Simulation summary

We ran r2SCAN+SOC on a neutral Ge-on-Pd antisite defect (site 1 of 5) in Pd$_{12}$Ag$_3$Ge (P4/mmm) (32-atom simulation cell) and found that its density of states N(E) averaged over approximately E$_F$ ± 0.4 eV is 0.753 states/eV per atom. We ran optPBE-vdW on ordered W$_{0.1}$Mo$_{0.9}$ (P4/mmm) and found that its density of states N(E) averaged over approximately E$_F$ ± 0.4 eV is 0.653 states/eV per atom. When In on the Ga site (3-fold site) in Sr$_6$Ga$_5$N (R$\bar{3}$c) (1 out of 10) is calculated with PBEsol, the density of states N(E) averaged over approximately E$_F$ ± 0.4 eV is 0.423 states/eV per atom. We ran HSE06 on a neutral Mo monovacancy in Mo$_6$SnSe$_8$ (R$\bar{3}$) (30-atom simulation cell) and found that its density of states N(E) averaged over approximately E$_F$ ± 0.4 eV is 0.282 states/eV per atom. We ran r2SCAN+D3(BJ)-ATM+SOC on Mg$_3$Ga (R$\bar{3}$m) and found that its density of states N(E) averaged over approximately E$_F$ ± 0.4 eV is 0.349 states/eV per atom. We ran SCAN+rVV10 on a neutral W-on-Nb antisite defect in Nb$_2$W$_3$Mo$_2$ (R$\bar{3}$m) (28-atom simulation cell) and found that its density of states N(E) averaged over approximately E$_F$ ± 0.4 eV is 0.428 states/eV per atom. We ran LDA on Ni on the Cu site in AgCuIn$_4$ (Fmmm) (1 out of 4) and found that its density of states N(E) averaged over approximately E$_F$ ± 0.4 eV is 0.392 states/eV per atom. When Nb$_2$W$_5$C$_2$N$_5$ (P$\bar{6}$m2) is calculated with SCAN, the density of states N(E) averaged over approximately E$_F$ ± 0.4 eV is 0.332 states/eV per atom.